First-principles data

| crystal | symmetry | case | method | binding energy of one added B atom [eV] | volume that one added B atom takes up [Å³] | change of the cell's net moment with one B atom added [μB] |
|---|---|---|---|---|---|---|
| Pd₄Ge | P1̄ | boron interstitial | DFT (r2SCAN) | 0.07 | 12.2 | 0.00 |